Simulation summary

With HSE06 hybrid DFT, we obtain for Ta2V3C2N3 [P-6m2] a density of states within about 0.2 eV of the Fermi energy of 0.371 states/eV per atom.

With GGA-PBEsol, we obtain for tetragonal ZrTiAu [I4mm] (using the ZrTiPd cell parameters) (remark: doubtful: the average over energy may be far from the value at the Fermi level itself, and can even change the other way) a density of states within about 0.2 eV of the Fermi energy of 0.684 states/eV per atom.

With GGA-PBEsol, we obtain for hexagonal Sc$_{2}$Ni$_{2}$GeSi [P$\bar{6}$m2] (using the Nd$_{2}$Ni$_{2}$GeSi cell parameters) a density of states within about 0.2 eV of the Fermi energy of 1.029 states/eV per atom.

Calculations on L12 TaRh$_{3}$ [Pm$\bar{3}$m] with LDA (VWN) yield a density of states within about 0.2 eV of the Fermi energy of 0.541 states/eV per atom and a mean magnitude of the group velocity on the Fermi surface of 5.281 10⁵ m/s.

With HSE06 hybrid DFT, we obtain for hexagonal Ag$_{2}$Cu$_{3}$In [P$\bar{6}$2m] a density of states within about 0.2 eV of the Fermi energy of 0.249 states/eV per atom.

Calculations on cubic Ni$_{7}$Cu [Fm$\bar{3}$m] with PBEsol+SOC (remark: doubtful) yield a density of states within about 0.2 eV of the Fermi energy of 1.390 states/eV per atom.

With r²SCAN+D3(BJ)-ATM, we obtain for tetragonal LaRu$_{2}$GeP [I4mm] a density of states within about 0.2 eV of the Fermi energy of 0.419 states/eV per atom.

Calculations on rhombohedral zirconium ditelluride (ZrTe$_{2}$) [R$\bar{3}$m] with vdW-DF3-opt1 yield a density of states within about 0.2 eV of the Fermi energy of 0.316 states/eV per atom and a mean magnitude of the group velocity on the Fermi surface of 5.019 10⁵ m/s.

With HSE06+D3(BJ), we obtain for 1T-PtSe2 [P-3m1] (+2.25% shear strain between [11-20] and [0001]) (remark: doubtful: it relaxed to a cell whose proportions differ from the given one's by over 8%) a density of states within about 0.2 eV of the Fermi energy of 0.172 states/eV per atom, a mean magnitude of the group velocity on the Fermi surface of 3.945 10⁵ m/s, a strain energy of 1.775 meV per atom and a shear stress τ of 1.379 GPa.

Calculations on Zr3AgZn2 [P4/mmm] (+1.6% biaxial strain in the (001) plane, other dimensions held) with GGA-PBEsol yield a density of states within about 0.2 eV of the Fermi energy of 0.679 states/eV per atom, a strain energy of 6.856 meV per atom and an average in-plane stress (tensile positive) of 3.584 GPa.

With rVV10, we obtain for LuY4 [I4/m] a density of states within about 0.2 eV of the Fermi energy of 1.623 states/eV per atom.

With r²SCAN+rVV10, we obtain for tetragonal BaFeRhP$_{2}$ [I$\bar{4}$m2] (uniaxially strained by +1% along [001]) a density of states within about 0.2 eV of the Fermi energy of 0.372 states/eV per atom, a strain energy of 0.660 meV per atom and a uniaxial normal stress (compression negative) of 1.095 GPa.

With GGA-PBEsol, we obtain for orthorhombic Hf$_{2}$Ni$_{2}$Sn [Cmmm] a density of states within about 0.2 eV of the Fermi energy of 0.562 states/eV per atom, a shear modulus (VRH average) of 64.49 GPa, a VRH Young's modulus of 166.8 GPa, a ν$_{H}$ of 0.293, a polycrystalline longitudinal sound velocity of 4.345 km s⁻¹ and an aggregate shear-wave velocity V$_{S}$ of 2.351 km s⁻¹.

Calculations on WC-type NbN [P-6m2] (at 2.5 GPa) with DFT-LDA yield a density of states within about 0.2 eV of the Fermi energy of 0.129 states/eV per atom.

Calculations on tetragonal Ti$_{3}$MoGa$_{2}$ [P4/mmm] with mBEEF yield a density of states within about 0.2 eV of the Fermi energy of 0.565 states/eV per atom.

With BEEF-vdW, we obtain for hexagonal WMoTiC$_{3}$ [P$\bar{6}$] a density of states within about 0.2 eV of the Fermi energy of 0.749 states/eV per atom.

Calculations on monoclinic Be$_{2}$Pb$_{2}$BiSb$_{3}$ [C2] with TM yield a density of states within about 0.2 eV of the Fermi energy of 0.145 states/eV per atom.

Calculations on Cr3Si-type Nb$_{3}$Rh with r²SCAN-L yield a density of states within about 0.2 eV of the Fermi energy of 0.740 states/eV per atom.

With GGA-PBEsol, we obtain for cubic TaCr$_{2}$Mn [F$\bar{4}$3m] ((111) in-plane biaxial strain of +2.4%, no out-of-plane cell relaxation) a density of states within about 0.2 eV of the Fermi energy of 0.712 states/eV per atom, a mean magnitude of the group velocity on the Fermi surface of 2.344 10⁵ m/s, a strain energy of 24.39 meV per atom and an average in-plane stress (tensile positive) of 12.21 GPa.

With GAM, we obtain for tetragonal HgZn$_{8}$ [I4/mmm] a density of states within about 0.2 eV of the Fermi energy of 0.344 states/eV per atom.

Calculations on CsCl-type PdIn ((111) in-plane biaxial strain of +2%, no out-of-plane cell relaxation) with DFT-LDA yield a density of states within about 0.2 eV of the Fermi energy of 0.375 states/eV per atom, a mean magnitude of the group velocity on the Fermi surface of 9.426 10⁵ m/s, a strain energy of 12.44 meV per atom and an average in-plane stress (tensile positive) of 5.693 GPa.

With LAK, we obtain for tetragonal LaIrAl$_{6}$ [P4/mmm] a density of states within about 0.2 eV of the Fermi energy of 0.315 states/eV per atom.

Calculations on HfNiGa [I4mm] with r²SCAN+rVV10 yield a density of states within about 0.2 eV of the Fermi energy of 0.726 states/eV per atom, a mean magnitude of the group velocity on the Fermi surface of 3.871 10⁵ m/s, an unscreened plasma energy averaged over polarisation directions of 4.817 eV, a ħω_p,ab of 4.905 eV, a bare c-axis plasma frequency ω$_{p}$,c of 4.637 eV and a directionally averaged resistivity–mean free path product of 9.443 10⁻¹⁶ Ω m².

Calculations on tetragonal MgAg$_{6}$Al [P4/mmm] with r2SCAN meta-GGA yield a density of states within about 0.2 eV of the Fermi energy of 0.266 states/eV per atom.

Calculations on tetragonal Au$_{2}$AgNiIn$_{2}$ [P$\bar{4}$m2] with r²SCAN+rVV10 yield a density of states within about 0.2 eV of the Fermi energy of 0.486 states/eV per atom.

Calculations on trigonal HfPt$_{2}$Se$_{5}$Te [P3m1] ((0001) in-plane biaxial strain of -2.4%, no out-of-plane cell relaxation) with vdW-DF3-opt2 yield a density of states within about 0.2 eV of the Fermi energy of 0.218 states/eV per atom, a strain energy of 15.91 meV per atom and an average in-plane stress (tensile positive) of -4.539 GPa.

With AM05, we obtain for rhombohedral CGeSi$_{6}$ [R3m] a density of states within about 0.2 eV of the Fermi energy of 0.059 states/eV per atom.

With HSE12s, we obtain for tetragonal TaPt$_{2}$ [I4/mmm] a density of states within about 0.2 eV of the Fermi energy of 0.305 states/eV per atom and a mean magnitude of the group velocity on the Fermi surface of 6.471 10⁵ m/s.

With HSE06 hybrid DFT, we obtain for D022 VNi$_{3}$ (under biaxial strain of -0.75% in the (001) plane) a density of states within about 0.2 eV of the Fermi energy of 0.357 states/eV per atom, a mean magnitude of the group velocity on the Fermi surface of 4.569 10⁵ m/s, a strain energy of 1.342 meV per atom and an average in-plane stress (tensile positive) of -2.741 GPa.

Calculations on hexagonal LaZnSi [P6$_{3}$/mmc] with MS-PBEl yield a density of states within about 0.2 eV of the Fermi energy of 0.676 states/eV per atom.

With WC, we obtain for trigonal Zr$_{2}$Se [P$\bar{3}$m1] a density of states within about 0.2 eV of the Fermi energy of 0.365 states/eV per atom and a mean magnitude of the group velocity on the Fermi surface of 2.987 10⁵ m/s.

Calculations on tetragonal CaAgMgSi$_{2}$ [I$\bar{4}$m2] (using the CaAgZnSi$_{2}$ cell parameters) with mBEEF yield a density of states within about 0.2 eV of the Fermi energy of 0.186 states/eV per atom.